Calculated properties

* θ-Al2O3 (space group C2/m), F on O's site, on the O site with 3 Al neighbours at a mean 1.79 Å, net spin 1 μB at charge 0 and 0 μB at charge -1, in a metastable form at charge -1: r2SCAN (remark: one charge is never the lowest (negative U); such values missed their lab check) relaxation energy (charge 0, from the geometry of charge -1) 1.88 eV, Huang Rhys factor (charge 0, from the geometry of charge -1) 43, effective phonon energy (charge 0, along the 0/-1 configuration coordinate) 39 meV, relaxation energy (charge -1, from the geometry of charge 0) 1.36 eV, Huang Rhys factor (charge -1, from the geometry of charge 0) 28, effective phonon energy (charge -1, along the 0/-1 configuration coordinate) 40 meV
* o-hafnium(IV) oxide (space group Pca21), C replacing O, on the O site with 4 Hf neighbours at a mean 2.18 Å, net spin 0 μB at charge +6 and 1 μB at charge +5, in a metastable form at charge +5: HISS (remark: it has rearranged away from the named sites; one charge is never the lowest (negative U); an unsure charge correction; a lower structure may be missing; such values missed their lab check) relaxation energy (charge +6, from the geometry of charge +5) 1.33 eV, Huang Rhys factor (charge +6, from the geometry of charge +5) 37, effective phonon energy (charge +6, along the +6/+5 configuration coordinate) 31 meV, relaxation energy (charge +5, from the geometry of charge +6) 1.17 eV, Huang Rhys factor (charge +5, from the geometry of charge +6) 33, effective phonon energy (charge +5, along the +6/+5 configuration coordinate) 30 meV